ordered Hg0.2Zn0.8Se0.8Te0.2 in Cm, no. 8 | DFT-PBEsol | volume per atom 24.6 Å³/atom